First-principles data

1. reaction Ni(CH2CHCH2)(Cp)* → Ni(cyclo[CCHCHCHCH])(CH2CHCH2)* + H* on Ni/Si-terminated NiSi(111) precovered with 5.2 Cl per nm², A = 1.16 nm²: harmonic transition-state theory on r²SCAN+rVV10//rev-vdW-DF2 (remark: the same calculation in rev-vdW-DF2 missed its lab check on clean surfaces' barriers; the layer rearranges into a higher form than its reference, and a lower one may exist; the search may have missed a lower arrangement of the layer; may be too fast, as any rise to the separated fragments isn't counted) log10 of the forward rate coefficient in s⁻¹ at 200 °C 1.3, log10 of the forward rate coefficient in s⁻¹ at 300 °C 3.1, log10 of the forward rate coefficient in s⁻¹ at 400 °C 4.4, base-10 logarithm of the reaction probability per incident gas molecule at 300 °C, if not blocked by the layer -7.9
2. perovskite BaTiO3:Y,Al (6 Y_Ba + 6 Al_Ti per 8 f.u.), one SQS realization, cell and ions fully relaxed at 0 GPa, Cc, axes a_pc ≤ b_pc ≤ c_pc: r²SCAN+rVV10 (remark: not checked against measurements) a 3.748 Å, unit-cell edge length b 3.780 Å, cell length c 3.780 Å, V/f.u. 53.56 Å³
3. non-crystalline In-Ga oxide of metal composition In:Ga = 1:5, O atom (bonded to 2 In and 1 Ga; to 2 In and 2 Ga without the defect; 2.08 Å from the defect) at interstitial H (charge +1; as a hydroxyl; nearest metals Ga at 2.4 Å, Ga at 2.5 Å, Ga at 2.9 Å, In at 3.0 Å and Ga at 3.1 Å): LAK on r²SCAN geometries (remark: such values missed their lab check; a learned potential made the glass; includes a lasting rearrangement of the glass) C_Q (e²qQ/h) of ¹⁷O -3.35 MHz
4. interstitial-type H defect near the interface of an orthorhombic Hf0.5Zr0.5O2(100) layer on non-crystalline Al2O3, 6.4 Å into orthorhombic Hf0.5Zr0.5O2 from interface 1, bonded to 1 O in charge state +1 and to 1 Hf + 2 Zr in charge state -1: TASK (remark: one site in one model; the same calculation in HSE06 missed its lab check) thermodynamic transition level (+1/-1) with respect to the valence band maximum of orthorhombic Hf0.5Zr0.5O2 3.38 eV
5. Hf (P63/mmc), interstitial B, most stable site, B next to 6 Hf, B taken from α-rhombohedral B: r2SCAN meta-GGA (remark: this method missed its lab check on heats of solution) dissolution energy neglecting zero-point vibrations -0.66 eV
6. aqueous equilibrium [Co(NO3)2(H2O)3] + NO3⁻ ⇌ [Co(NO3)3(H2O)3]⁻, ligand, in any protonation state: nitrate: ωB97M-V/C-PCM//B3LYP-D4 with no outer waters (remark: the same calculation in ωB97M-V/SMD missed its lab check) decadic logarithm of the complexation constant at 25 °C 0.9
7. 4H-silicon carbide, vanadium substituting for silicon complexed with a hydrogen interstitial, at the k site of Si, total magnetic moment 1 μ_B for q = -1 and 2 μ_B for q = -2: DD-r²SCAN offset ΔQ of the potential energy curve minima for charge states -1 and -2 0.61 amu^½ Å, max. atomic displacement, -1/-2 0.06 Å
8. bixbyite indium oxide, zinc–fluorine defect pair (Zn_In–F_i), charge -1, spin 1/2, on the In site with 6 O at a mean 2.18 Å, about C1 symmetry, nucleus: In with 6 O at 2.13 to 2.27 Å, 2.27 Å from the atom with the most spin: HSE06 hybrid DFT indium-115 quadrupole coupling constant eQV_zz/h 94.2 MHz, η_EFG 0.48, net spin within the atom's Voronoi cell -0.004 electrons, spin-up minus spin-down s occupation in the atom's PAW sphere -0.003 electrons, local p-channel spin population (PAW-sphere projection) -0.004 electrons